Simulation summary

r²SCAN+SOC predicts that the (100) face of Cs2SnCl3Br (I4mm, #107) (thickness t = 5.5 Å) (remark: doubtful: it includes the strain energy of another functional's geometry) has a specific surface energy of 0.09 J/m2.

PET-MAD-S 1.6 (machine-learned potential) predicts that Ca2Zn3Al (P6_3/mmc, #194) has a GH of 37.68 GPa, a polycrystalline Young's modulus (Hill) of 90.83 GPa, an elastic stiffness coefficient c11 of 96.31 GPa, an elastic stiffness coefficient c12 of 29.14 GPa, an elastic stiffness coefficient c13 of 22.33 GPa and an elastic stiffness coefficient c33 of 123.5 GPa.

PBEsol gives the (110) face of Y3Cu2Al (P4/mmm, #123) (thickness t = 4.9 Å) a specific surface energy of 1.19 J/m2.

PBEsol gives the (11-20) face of CaMg5As4 (P-3m1, #164) (thickness t = 6.4 Å) a specific surface energy of 0.90 J/m2.